We ran PBE+U on Ni2O5S [I41/amd] and found that its maximum atomic magnetic moment μ_max is 1.71 μ_B, its magnetization is 0.00 T and its magnetic energy difference ΔE = E_other − E_FM (lowest-energy other order) is -3 meV per magnetic atom. When W3Zn2K2O12 [R3] is calculated with r2SCAN, the formation energy from the elements is -2.18 eV/atom. When Nb2TaSr2CsO8S2 [P4/mmm] is calculated with PBE, the magnetic moment is 0.00 Bohr magnetons per atom. When Co2CeAsN [Cmcm] is calculated with r2SCAN, the maximum atomic magnetic moment μ_max is 1.09 μ_B, the magnetization is 0.00 T, the modulus of the electron spin polarization P(E_F) is 0.0 % and the magnetic energy difference ΔE = E_other − E_FM (lowest-energy other order) is -9 meV per magnetic atom. When Tl2ZrB2O6 [P63] is calculated with r2SCAN+rVV10, the K_0 is 37 GPa. We ran r2SCAN on CuPt3B [P-62m] and found that its magnetic moment is 0.00 Bohr magnetons per atom. We ran r2SCAN on AlFe5Si2 [R-3m] and found that its formation energy from the elements is -0.20 eV/atom. When EuBi3O4Cl4 [Pmm2] is calculated with PBEsol, the energy to promote an f electron to empty band states (Hubbard-I limit) is 8.8 eV.